barium disulfide (BaS$_2$) in No. 63, (001) surface, 9.0 Å slab; RPBE; ionization potential: 3.55 eV
ordered Mg$_{0.5}$Zn$_{0.5}$ in No. 51; RPBE; density of states within about 0.4 eV of the Fermi level: 0.308 states/eV per atom
ordered In$_{0.75}$Ga$_{0.25}$Se$_{0.75}$S$_{0.25}$ in No. 6, 2D form, 2-layer stack; LDA; ionization potential: 5.74 eV
ZrSnSSe$_3$ in No. 8; PBE+D3(BJ); energy of formation: -0.84 eV per atom
Zr$_2$As$_3$Se in No. 99, neutral Zr vacancy (next to 8 As and 1 Se), 24-site supercell; rVV10; density of states within about 0.4 eV of the Fermi level: 0.332 states/eV per atom
beta-magnesium silicide; LDA; bulk modulus: 60 GPa [measured: bulk modulus 55 GPa (Voigt average from measured stiffnesses)]
ordered Cd$_{0.5}$Hg$_{0.5}$S$_{0.5}$Se$_{0.5}$ in No. 156, (11$\bar{2}$0) surface, 8.4 Å slab; SCAN; ionization potential: 5.90 eV
Li$_2$ZrMoO$_6$ in No. 148, (11$\bar{2}$0) surface, 7.6 Å slab; HSE06@PBE; electron affinity: 4.04 eV
Li4AgCl5 in I4/mmm, (100) surface, 7.5 Å film; HSE06; calculated band gap: 4.61 eV
Hf$_3$SeS$_5$, 2D form; PBE; mean distance to the nearest neighbour: 2.565 Å; height between the outermost atoms: 3.066 Å; lattice constant a: 6.344 Å; mean distance from S to its 3 nearest neighbours: 2.551 Å; mean distance from Se to its 3 nearest neighbours: 2.690 Å
Mg$_5$Zn$_2$O$_7$ in No. 2, neutral H interstitial, 28-atom supercell, referenced to the pure elements; PBE; defect formation energy: 2.95 eV
Y$_2$BiO$_2$ in No. 139; r²SCAN; volume: 20.2 Å³ per atom
InScS$_3$ in No. 194, (10$\bar{1}$0) surface, 7.2 Å slab; rev-vdW-DF2; calculated smallest direct gap: 0.963 eV
AlIn5P2As3Sb in Cm; PBEsol; volume: 27.2 Å³ per atom
ScAlO3 in R3c, (11-20) surface, 7.5 Å film; PBE (remark: doubtful: it includes the strain energy of another functional's geometry); surface energy: 1.45 J/m²
ZrTi$_3$NbN$_5$ in No. 107; PBEsol; density of states within about 0.4 eV of the Fermi level: 0.403 states/eV per atom
InAlN2 in Pmc21; PBE; lattice constant a: 3.321 Å; lattice constant b: 5.812 Å; lattice constant c: 5.421 Å; density: 5.391 g/cm³; mean distance to the nearest neighbour: 1.973 Å; shortest distance between two atoms: 1.899 Å
CoAgCu$_2$Al$_6$ in No. 156, neutral Al vacancy (next to 1 Ag, 6 Al, 1 Co and 3 Cu), 30-atom supercell, referenced to the pure elements; revPBE (remark: doubtful: it includes the strain energy of another functional's geometry); defect formation energy: 1.25 eV
PbCdSSe in R3m; PBE; hole mass (harmonic mean over directions): 0.565 m_e
Pb$_2$SO, 2D form; SCAN; electron affinity: 2.86 eV
indium bismuthide (InBi) in No. 129; PBE; lattice constant a: 4.961 Å; lattice constant c: 5.086 Å; density: 8.590 g/cm³; mean distance to the nearest neighbour: 3.158 Å; shortest distance between two atoms: 3.158 Å [measured: a = 5.012, c = 4.779 Å (PbO type, neutron powder diffraction)]
2H-WSSe, 2D form, 2-layer stack; r2SCAN+D3(BJ); hole mass (harmonic mean over directions): 1.161 m_e
ScNbGa$_2$ in No. 123, (110) surface, 10.2 Å slab; rSCAN; density of states within about 0.2 eV of the Fermi level: 0.604 states/eV per atom
Na2NiO2 in C2/m, Au substituting for Ni, 1 in 7; r2SCAN+rVV10; net spin moment of the cell: 1 μB; largest spin moment on one atom: 0.414 μB